DFT results

r2SCAN+rVV10 run on amorphous Zn55Al26In13Si6 oxide (remark: a learned potential made the glass) finished: constant-volume specific heat (harmonic approximation, 500 K) = 0.623 J g⁻¹ K⁻¹, constant-volume specific heat (harmonic approximation, 600 K) = 0.646 J g⁻¹ K⁻¹
r2SCAN+rVV10 run on a-(SnO2)0.802(Ga2O3)0.07(ZnO)0.128 (remark: a learned potential made the glass) finished: constant-volume specific heat (harmonic approximation, 500 K) = 0.464 J g⁻¹ K⁻¹, constant-volume specific heat (harmonic approximation, 600 K) = 0.480 J g⁻¹ K⁻¹
r2SCAN+rVV10 run on a-Si70C17B13 (mass density 2.314 g cm⁻³) (remark: a learned potential made the glass) finished: constant-volume specific heat (harmonic approximation, 100 K) = 0.270 J g⁻¹ K⁻¹, constant-volume specific heat (harmonic approximation, 150 K) = 0.452 J g⁻¹ K⁻¹, constant-volume specific heat (harmonic approximation, 200 K) = 0.595 J g⁻¹ K⁻¹, constant-volume specific heat (harmonic approximation, 250 K) = 0.702 J g⁻¹ K⁻¹, constant-volume specific heat (harmonic approximation, 300 K) = 0.780 J g⁻¹ K⁻¹, constant-volume specific heat (harmonic approximation, 400 K) = 0.883 J g⁻¹ K⁻¹
r2SCAN+rVV10 run on a-(La2O3)0.299(HfO2)0.481(ZrO2)0.221 (remark: a learned potential made the glass) finished: constant-volume specific heat (harmonic approximation, 500 K) = 0.364 J g⁻¹ K⁻¹, constant-volume specific heat (harmonic approximation, 600 K) = 0.373 J g⁻¹ K⁻¹
r2SCAN+rVV10 run on a-(In2O3)0.481(HfO2)0.356(ZrO2)0.163 (remark: a learned potential made the glass) finished: constant-volume specific heat (harmonic approximation, 500 K) = 0.392 J g⁻¹ K⁻¹, constant-volume specific heat (harmonic approximation, 600 K) = 0.403 J g⁻¹ K⁻¹
r2SCAN+rVV10 run on a-(La2O3)0.504(MgO)0.346(HfO2)0.15 (remark: a learned potential made the glass) finished: constant-volume specific heat (harmonic approximation, 100 K) = 0.173 J g⁻¹ K⁻¹, constant-volume specific heat (harmonic approximation, 150 K) = 0.249 J g⁻¹ K⁻¹, constant-volume specific heat (harmonic approximation, 200 K) = 0.302 J g⁻¹ K⁻¹, constant-volume specific heat (harmonic approximation, 250 K) = 0.337 J g⁻¹ K⁻¹, constant-volume specific heat (harmonic approximation, 300 K) = 0.361 J g⁻¹ K⁻¹, constant-volume specific heat (harmonic approximation, 400 K) = 0.390 J g⁻¹ K⁻¹
r2SCAN+rVV10 run on a-C48H14N22Si16 (mass density 2.307 g cm⁻³) (remark: a learned potential made the glass) finished: constant-volume specific heat (harmonic approximation, 500 K) = 1.19 J g⁻¹ K⁻¹, constant-volume specific heat (harmonic approximation, 600 K) = 1.32 J g⁻¹ K⁻¹
r2SCAN run on amorphous Zr67Nb11B22 alloy (at.%) (remark: a learned potential made the glass) finished: constant-volume specific heat (harmonic approximation, 100 K) = 0.195 J g⁻¹ K⁻¹, constant-volume specific heat (harmonic approximation, 150 K) = 0.244 J g⁻¹ K⁻¹, constant-volume specific heat (harmonic approximation, 200 K) = 0.273 J g⁻¹ K⁻¹, constant-volume specific heat (harmonic approximation, 250 K) = 0.291 J g⁻¹ K⁻¹, constant-volume specific heat (harmonic approximation, 300 K) = 0.302 J g⁻¹ K⁻¹, constant-volume specific heat (harmonic approximation, 400 K) = 0.316 J g⁻¹ K⁻¹
r2SCAN+rVV10 run on a-Hf0.93Al0.07O1.17N0.53 (remark: a learned potential made the glass) finished: constant-volume specific heat (harmonic approximation, 100 K) = 0.111 J g⁻¹ K⁻¹, constant-volume specific heat (harmonic approximation, 150 K) = 0.163 J g⁻¹ K⁻¹, constant-volume specific heat (harmonic approximation, 200 K) = 0.205 J g⁻¹ K⁻¹, constant-volume specific heat (harmonic approximation, 250 K) = 0.237 J g⁻¹ K⁻¹, constant-volume specific heat (harmonic approximation, 300 K) = 0.261 J g⁻¹ K⁻¹, constant-volume specific heat (harmonic approximation, 400 K) = 0.291 J g⁻¹ K⁻¹
r2SCAN+rVV10 run on a-Ge40As22Se38 (at.%) (remark: a learned potential made the glass) finished: constant-volume specific heat (harmonic approximation, 500 K) = 0.324 J g⁻¹ K⁻¹, constant-volume specific heat (harmonic approximation, 600 K) = 0.326 J g⁻¹ K⁻¹
r2SCAN run on amorphous Co51Fe29B20 alloy (at.%) (remark: a learned potential made the glass) finished: constant-volume specific heat (harmonic approximation, 500 K) = 0.487 J g⁻¹ K⁻¹, constant-volume specific heat (harmonic approximation, 600 K) = 0.495 J g⁻¹ K⁻¹
r2SCAN run on amorphous W51Y20Al17Ta12 (remark: a learned potential made the glass; some cells are partly ordered) finished: constant-volume specific heat (harmonic approximation, 500 K) = 0.177 J g⁻¹ K⁻¹, constant-volume specific heat (harmonic approximation, 600 K) = 0.178 J g⁻¹ K⁻¹